With RPBE on r2SCAN+rVV10 geometries, we obtain for pristine monolayer hexagonal BN (h-BN), free-standing, with a single zinc atom on it (remark: the same calculation in r2SCAN+rVV10 missed its lab check) a −ΔE_ads at the most stable site, relative to the free atom of -0.10 eV and a ΔETS for atom permeation, referenced to the gas-phase atom of 8.18 eV. Calculations on perovskite CaTiO3 with 1 La for Ca and 1 Ga for Ti in 8 formula units (one quasi-random cell, stress-free, space group P1, pseudocubic axes a ≤ b ≤ c) with LDA (remark: not checked against measurements; includes local shifts around the defects) yield an avg. Ti polar shift ∥ a of 0.003 angstrom, an average polar shift of Ti in the b direction of 0.010 angstrom and an average Ti polar off-centering along c of 0.004 angstrom. Calculations on the (132) facet of NiSi2 (fluorite structure, unreconstructed, terrace ending in a whole Si-Ni-Si layer, vicinal to (111), third lowest-energy edge termination in PBEsol at midway chemical potentials, whose least coordinated atom is Ni with 4 neighbours, with 1 fewer Si atom per period than the crystal and its terraces would have) with PBEsol (remark: not checked against measurements) yield a surface energy σ (chemical potentials midway between the pure elements' limits) of 1.55 J m-2. With r2SCAN+rVV10, we obtain for the reaction Si-N + HF → Si-F + H-N of one molecule with one Si-N bond in amorphous phase of Si2N2O (mean over 3 typical bonds) (remark: this method missed its lab check on reaction energies; a learned potential made the glass; many such bonds gave no path; at some sites the attacked bond doesn't fully break) an overall reaction energy from the free gas molecule and guest-free glass to the product (negative if downhill) of 0.18 eV. With r2SCAN, we obtain for an O atom (bonded to 1 In, 1 Ga and 2 Zn; 3.08 Å from the defect) at an O vacancy (charge +2; the missing O was bonded to 2 In and 2 Zn; nearest metals Zn at 2.0 Å, In at 2.2 Å, In at 2.5 Å, Zn at 2.6 Å and Ga at 3.1 Å) in InGaZnO4 (amorphous) (remark: such values missed their lab check; a learned potential made the glass; includes a lasting rearrangement of the glass) a NQCC C_Q for ¹⁷O of 2.70 MHz and a quadrupolar asymmetry parameter ηQ of 0.48. With r2SCAN ΔSCF on r2SCAN+rVV10 geometries, we obtain for a Cl atom (in Cl3Hf; bonded to Hf) of the adsorbed product of the step HfCl4 → HfCl3* + Cl* on bare (110)-oriented surface of rutile-structured SnO2 (coverage 0.78 per nm²) (remark: not checked against measurements; the product may have lower forms) a ΔBE(Cl 2p3/2) vs. Cl bonded to Hf in HfCl4(g) of -0.96 eV, an initial-state contribution to the chlorine 2p3/2 chemical shift from chlorine bonded to hafnium in HfCl4 vapour of 0.11 eV and a Cl 2p3/2 BE shift due to final-state effects, referenced to Cl bound to Hf in HfCl4 vapor of -1.07 eV. With rev-vdW-DF2, we obtain for cyclo[C(CHCH)CHCHCHCHCH]* on Mo(110) (remark: this method missed its lab check) a reaction energy of formation from gaseous CH4 and gaseous H2 of 5.28 eV. With LDA, we obtain for polar orthorhombic (Pca21) ZrO2 with Ca on 3.12% of the cation sites and compensating vacancies on 1.56% of the O sites ((001) film at +3% biaxial strain, one quasi-random Zr31CaO63 cell) (remark: not checked against measurements) a mean static k value at fixed strain of 28.2, a static dielectric constant perpendicular to the film plane at constant strain of 29.2, an orientationally averaged ε∞ of 5.42, a static dielectric tensor component ε11 at fixed strain, with 1 along the long axis a of 23.2, an ε22^S (static) of 32.0 and an ε33^S (static, polar axis c) of 29.2.